Cs6ZnTl6Ge6 in R-3, no. 148, (4-1-32)-oriented surface
functional: r2SCAN meta-GGA
remark: perhaps lowered by a distortion
surface energy: 0.21 J/m²

Ag3TaS4 in I-42m, no. 121, (001)-oriented surface
functional: r²SCAN+rVV10
remark: may be polar
surface energy: 1.11 J/m²

AlCr2Te4 in Fd-3m, no. 227, (111)-oriented surface
functional: r2SCAN meta-GGA
surface energy: 0.44 J/m²

ZnGaGeN3 in Pna21, no. 33, (310)-oriented surface
functional: r2SCAN meta-GGA
remark: may be polar
surface energy: 1.77 J/m²

SrFe4O7 in P-31c, no. 163, (10-11)-oriented surface
functional: r2SCAN meta-GGA
surface energy: 1.06 J/m²

CuF2 in P42/mnm, no. 136, (210)-oriented surface
functional: r2SCAN meta-GGA
surface energy: 0.30 J/m²

LaAlTeO6 in P312, (10-11) surface
functional: r2SCAN meta-GGA
remark: may be polar
surface energy: 1.35 J/m²

BeAlAsTe in P63mc, no. 186, (11-21)-oriented surface
functional: r2SCAN meta-GGA
surface energy: 0.83 J/m²